DFT results

With r2SCAN meta-GGA, we obtain for PdNi2In (P4/mmm) (+2% biaxial strain in the (001) plane) a strain normal to the (001) plane of -2.831 %.

Calculations on Ruddlesden-Popper strontium orthotitanate (I4/mmm) ((001) in-plane biaxial strain of +0.5%) with DFT (PBEsol) yield a strain normal to the (001) plane of -0.328 %.

With HSE06 hybrid DFT, we obtain for NiCs₂BrCl₅ (I4mm) ((001) in-plane biaxial strain of +2.4%) a strain normal to the (001) plane of -2.088 %.

Calculations on Cu₃Ti₂ (I4/mmm) ((001) in-plane biaxial strain of -1%) with DFT (PBEsol) yield a strain normal to the (001) plane of 1.463 %.

Calculations on Ca2Ti2As2OCl2 (I4/mmm) (-0.75% biaxial strain in the (001) plane) with DFT (PBEsol) yield a strain normal to the (001) plane of 0.532 %.

Calculations on FeRh3Al2 (P4/mmm) (-0.8% biaxial strain in the (001) plane) with DFT (PBEsol) yield a strain normal to the (001) plane of 0.896 %.

Calculations on Mn₆SiGeC₂ (I4̄2m) ((001) in-plane biaxial strain of +1%) with r2SCAN meta-GGA yield a strain normal to the (001) plane of -0.409 %.

Calculations on Zr₃Mg₅ (I4/mmm) ((001) in-plane biaxial strain of -3%) with r2SCAN meta-GGA yield a strain normal to the (001) plane of 3.580 %.